First-principles data

Ca3LaFe4C4 (I4mm) / HISS / volume per atom: 16 Å³/atom
Ag2Pb2S3 (C2/m), on the lattice of Na2Pb2S3 / GW (G0W0@r2SCAN) / calculated band gap Eg: 1.5 eV
InAl3N4 (P3m1), +1.6% biaxial strain in the (0001) plane / DFT-LDA / volume per atom: 12 Å³/atom
Ta2ZrMoP4 (Pmm2) / MACE-MPA-0 (machine-learned potential) (remark: without LO-TO splitting) / highest-frequency Γ mode without LO–TO splitting: 268 1/cm
AgIn3Sb2Te2 (P-4m2) / SevenNet-0 (machine-learned potential) / volume per atom: 36 Å³/atom
CuHgAl4 (P4/mmm) / OFR2 / density of states within about 0.4 eV of the Fermi energy: 0.293 states/eV per atom
Hf2PtSe3Te3 (Cm) / DFT-LDA (remark: doubtful: it includes the strain energy of another functional's geometry) / ΔHf: -0.8 eV/atom
Laves phase RbBi2, on the lattice of CsBi2 / r2SCAN meta-GGA / mean NN distance: 3.661 Å / average nearest-neighbor distance at the 16-coordinate Rb site: 4.104 Å